Calculated properties

crystal, system, method, remark, result
amorphous In₂O₃, "In atom (bonded to 6 O; 3.91 Å from the defect) at an O vacancy holding one H (charge -1; as H on metal; the missing O was bonded to 3 In; nearest metals In at 1.7 Å, In at 1.9 Å, In at 2.2 Å, In at 3.3 Å and In at 3.7 Å)", HSE06 on r²SCAN geometries, "such values missed their lab check, which had only other elements; a learned potential made the glass; the structure isn't a minimum in HSE06; it may ionize in a larger cell; metals trap two of the electrons, and in HSE06 such forms are almost never as stable as charge +1", quadrupole coupling constant C_Q of ¹¹⁵In 275 MHz
amorphous oxide with a metal composition of In:Ga:Zn = 5:1:3, "In atom (bonded to 5 O at 2.05 to 2.25 Å), defect-free, melt-quenched sample 5", r²SCAN with semicore states, "such values missed their lab check, which had only other elements; a learned potential made the glass", quadrupole coupling constant C_Q of ¹¹⁵In 275 MHz
amorphous In-Zn oxide (In:Zn = 1:1), "In atom (bonded to 4 O; 3.68 Å from the defect) at an O vacancy (charge +2; the missing O was bonded to 3 In and 1 Zn; nearest metals Zn at 1.8 Å, In at 2.5 Å, In at 2.7 Å, In at 2.7 Å and Zn at 3.0 Å)", LAK on r²SCAN geometries, "such values missed their lab check, which had only other elements; a learned potential made the glass; includes a lasting rearrangement of the glass", quadrupole coupling constant C_Q of ¹¹⁵In 300 MHz
non-crystalline In-Ga oxide of metal composition In:Ga = 3:1, "In atom (bonded to 6 O; to 5 O without the defect; 3.76 Å from the defect) at interstitial H (charge -1; as H on metal; nearest metals Ga at 1.6 Å, In at 2.4 Å, In at 3.1 Å, In at 3.3 Å and Ga at 3.6 Å)", HSE06 on r²SCAN geometries, "such values missed their lab check, which had only other elements; a learned potential made the glass; usually not the lowest form at this charge; includes a lasting rearrangement of the glass", quadrupole coupling constant C_Q of ¹¹⁵In 240 MHz
amorphous In-Ga oxide (In:Ga = 1:2), "In atom (bonded to 5 O; 3.99 Å from the defect) at interstitial H (charge -1; as a hydroxyl; nearest metals Ga at 2.4 Å, Ga at 2.5 Å, Ga at 2.5 Å, In at 2.9 Å and Ga at 3.2 Å)", LAK on r²SCAN geometries, "such values missed their lab check, which had only other elements; a learned potential made the glass; metals trap two of the electrons, and in HSE06 such forms are almost never as stable as charge +1", quadrupole coupling constant C_Q of ¹¹⁵In -323 MHz
amorphous oxide with a metal composition of In:Ga:Zn = 2:1:3, "In atom (bonded to 5 O at 2.05 to 2.26 Å), defect-free, melt-quenched sample 6", LAK on r²SCAN geometries, "such values missed their lab check, which had only other elements; a learned potential made the glass", quadrupole coupling constant C_Q of ¹¹⁵In -368 MHz
amorphous oxide with a metal composition of In:Ga:Zn = 2:1:1, "In atom (bonded to 6 O; 3.91 Å from the defect) at interstitial H (charge +1; as a hydroxyl; nearest metals Zn at 2.5 Å, In at 2.6 Å, Zn at 2.7 Å, Ga at 2.9 Å and Zn at 2.9 Å)", LAK on r²SCAN geometries, "such values missed their lab check, which had only other elements; a learned potential made the glass; includes a lasting rearrangement of the glass", quadrupole coupling constant C_Q of ¹¹⁵In -302 MHz
amorphous oxide with a metal composition of In:Ga:Zn = 2:1:2, "In atom (bonded to 5 O; 3.87 Å from the defect) at an O vacancy holding one H (charge -1; as H on metal; the missing O was bonded to 1 Ga and 3 Zn; nearest metals Zn at 1.7 Å, Ga at 2.1 Å, Zn at 2.5 Å, Zn at 2.8 Å and In at 2.8 Å)", DFT (r2SCAN), "such values missed their lab check, which had only other elements; a learned potential made the glass; it may ionize in a larger cell; metals trap two of the electrons, and in HSE06 such forms are almost never as stable as charge +1", quadrupole coupling constant C_Q of ¹¹⁵In -129 MHz; η_Q 0.70
amorphous oxide with a metal composition of In:Ga:Zn = 4:1:1, "In atom (bonded to 4 O and 1 H; to 5 O without the defect; 1.83 Å from the defect) at an O vacancy with one H 2.9 Å away (charge -1; as H on metal; the missing O was bonded to 3 In and 1 Zn; the metals nearest to the vacant site are In at 1.9 Å, In at 2.1 Å, Zn at 2.2 Å, In at 2.2 Å and In at 3.6 Å)", HSE06 on r²SCAN geometries, "such values missed their lab check, which had only other elements; a learned potential made the glass; it may ionize in a larger cell; metals trap two of the electrons, and in HSE06 such forms are almost never as stable as charge +1", quadrupole coupling constant C_Q of ¹¹⁵In -334 MHz
non-crystalline In-Zn oxide of metal composition In:Zn = 5:1, "In atom (bonded to 6 O; to 5 O without the defect; 3.25 Å from the defect) at interstitial H (charge -1; as a hydroxyl; nearest metals Zn at 2.4 Å, In at 2.6 Å, In at 2.9 Å, In at 3.0 Å and In at 3.0 Å)", LAK on r²SCAN geometries, "such values missed their lab check, which had only other elements; a learned potential made the glass; the structure isn't a minimum in HSE06; it may ionize in a larger cell; metals trap two of the electrons, and in HSE06 such forms are almost never as stable as charge +1; includes a lasting rearrangement of the glass", quadrupole coupling constant C_Q of ¹¹⁵In 174 MHz
amorphous In-Ga-Zn oxide (In:Ga:Zn = 3:1:1), "In atom (bonded to 5 O and 1 H; to 5 O without the defect; 1.93 Å from the defect) at an O vacancy with one H 3.9 Å away (charge +1; as H on metal; the missing O was bonded to 1 In and 3 Zn; the metals nearest to the vacant site are Zn at 2.0 Å, Zn at 2.1 Å, Zn at 2.4 Å, In at 2.5 Å and In at 3.0 Å)", HSE06 on r²SCAN geometries, "such values missed their lab check, which had only other elements; a learned potential made the glass", quadrupole coupling constant C_Q of ¹¹⁵In 273 MHz
amorphous oxide with a metal composition of In:Ga:Zn = 10:1:1, "In atom (bonded to 5 O; to 6 O without the defect; 2.83 Å from the defect) at an O vacancy holding one H (charge +1; as H on metal; the missing O was bonded to 3 In and 1 Ga; nearest metals Ga at 1.9 Å, In at 2.3 Å, In at 2.5 Å, In at 2.8 Å and In at 3.5 Å)", DFT (r2SCAN), "such values missed their lab check, which had only other elements; a learned potential made the glass", quadrupole coupling constant C_Q of ¹¹⁵In 262 MHz; η_Q 0.20
non-crystalline In-Ga oxide of metal composition In:Ga = 2:1, "In atom (bonded to 5 O and 2 H; to 6 O without the defect; 2.04 Å from the defect) at an O vacancy holding two H (charge 0; as two H on metals; the missing O was bonded to 2 In and 2 Ga; nearest metals In at 1.9 Å, Ga at 2.1 Å, In at 2.1 Å, Ga at 2.9 Å and Ga at 3.4 Å)", LAK on r²SCAN geometries, "such values missed their lab check, which had only other elements; a learned potential made the glass; includes a lasting rearrangement of the glass", quadrupole coupling constant C_Q of ¹¹⁵In 189 MHz
amorphous In-Zn oxide (In:Zn = 1:2), "In atom (bonded to 6 O; to 5 O without the defect; 2.49 Å from the defect) at interstitial H (charge +1; as a hydroxyl; nearest metals In at 2.5 Å, In at 2.5 Å, In at 2.6 Å, In at 2.7 Å and In at 3.5 Å)", LAK on r²SCAN geometries, "such values missed their lab check, which had only other elements; a learned potential made the glass; includes a lasting rearrangement of the glass", quadrupole coupling constant C_Q of ¹¹⁵In -182 MHz
amorphous In-Zn oxide (In:Zn = 2:1), "In atom (bonded to 5 O; 3.03 Å from the defect) at interstitial H (charge +1; as a hydroxyl; nearest metals In at 2.6 Å, In at 2.6 Å, In at 2.7 Å, Zn at 2.8 Å and Zn at 2.9 Å)", LAK on r²SCAN geometries, "such values missed their lab check, which had only other elements; a learned potential made the glass", quadrupole coupling constant C_Q of ¹¹⁵In 92 MHz
non-crystalline In-Ga oxide of metal composition In:Ga = 1:1, "In atom (bonded to 5 O; 3.06 Å from the defect) at an O vacancy holding two H (charge +2; as one H on metal and a hydroxyl; the missing O was bonded to 3 In and 1 Ga; nearest metals In at 2.0 Å, In at 2.2 Å, Ga at 2.4 Å, In at 2.8 Å and In at 3.8 Å)", DFT (r2SCAN), "such values missed their lab check, which had only other elements; a learned potential made the glass", quadrupole coupling constant C_Q of ¹¹⁵In 171 MHz; η_Q 0.87
non-crystalline In-Zn oxide of metal composition In:Zn = 1:5, "In atom (bonded to 6 O; 2.70 Å from the defect) at interstitial H (charge +1; as a hydroxyl; nearest metals Zn at 2.4 Å, Zn at 2.4 Å, Zn at 2.5 Å, In at 2.7 Å and Zn at 2.7 Å)", LAK on r²SCAN geometries, "such values missed their lab check, which had only other elements; a learned potential made the glass", quadrupole coupling constant C_Q of ¹¹⁵In 199 MHz
non-crystalline In-Zn oxide of metal composition In:Zn = 1:3, "In atom (neighbours O at 2.07, 2.10, 2.17 and 2.21 Å; H at 1.82 Å; nearest metal Zn at 3.13 Å; 1.82 Å from the defect) at an O vacancy holding two H (charge 0; as two H on metals; the missing O was bonded to 1 In and 3 Zn; nearest metals In at 2.0 Å, Zn at 2.1 Å, Zn at 2.1 Å, Zn at 2.3 Å and In at 3.3 Å)", LAK on r²SCAN geometries, "such values missed their lab check, which had only other elements; a learned potential made the glass; the sign means little, as η is near 1", quadrupole coupling constant C_Q of ¹¹⁵In -177 MHz; η_Q 0.99
amorphous oxide with a metal composition of In:Ga:Zn = 5:1:6, "In atom (with a share of the trapped electrons; neighbours O at 2.09, 2.09, 2.20 and 2.47 Å; nearest metal Zn at 2.66 Å; 1.92 Å from the defect) at an O vacancy holding one H (charge -1; as H on metal; the missing O was bonded to 2 In and 2 Zn; nearest metals Zn at 1.8 Å, In at 1.9 Å, In at 1.9 Å, Zn at 2.5 Å and Zn at 3.1 Å)", HSE06 on r²SCAN geometries, "such values missed their lab check, which had only other elements; a learned potential made the glass; the structure isn't a minimum in HSE06; metals trap two of the electrons, and in HSE06 such forms are almost never as stable as charge +1; the sign means little, as η is near 1", quadrupole coupling constant C_Q of ¹¹⁵In 245 MHz; η_Q 0.90
amorphous oxide with a metal composition of In:Ga:Zn = 3:2:1, "In atom (bonded to 5 O at 2.08 to 2.43 Å), defect-free, melt-quenched sample 4", LAK on r²SCAN geometries, "such values missed their lab check, which had only other elements; a learned potential made the glass", quadrupole coupling constant C_Q of ¹¹⁵In -259 MHz
amorphous In-Ga-Zn oxide (In:Ga:Zn = 1:3:6), "In atom (bonded to 5 O and 1 H; to 6 O without the defect; 1.95 Å from the defect) at an O vacancy holding two H (charge 0; as two H on metals; the missing O was bonded to 3 In and 1 Zn; nearest metals Zn at 2.3 Å, In at 2.3 Å, In at 2.4 Å, In at 2.5 Å and In at 3.0 Å)", LAK on r²SCAN geometries, "such values missed their lab check, which had only other elements; a learned potential made the glass", quadrupole coupling constant C_Q of ¹¹⁵In 238 MHz
amorphous oxide with a metal composition of In:Ga:Zn = 2:3:1, "In atom (bonded to 6 O at 2.11 to 2.40 Å), defect-free, melt-quenched sample 6", LAK on r²SCAN geometries, "such values missed their lab check, which had only other elements; a learned potential made the glass", quadrupole coupling constant C_Q of ¹¹⁵In 64 MHz
amorphous InGaZnO4, "In atom (bonded to 5 O; 3.44 Å from the defect) at interstitial H (charge +1; as a hydroxyl; nearest metals Zn at 2.6 Å, In at 2.6 Å, Ga at 2.6 Å, In at 2.7 Å and Zn at 2.8 Å)", DFT (r2SCAN), "such values missed their lab check, which had only other elements; a learned potential made the glass; includes a lasting rearrangement of the glass", quadrupole coupling constant C_Q of ¹¹⁵In -174 MHz; η_Q 0.73